DFT-PBEsol run on diffusive transport of ruthenium along the Σ3[1-10](112) symmetric tilt GB in molybdenum (bcc) (remark: the same calculation in r2SCAN missed its lab check) finished: energy of the substitutional Ru above the most stable state of Ru there = 0.00 eV, energy of the pair of substitutional Ru and a vacancy on Mo sites above the most stable state of Ru there = 2.48 eV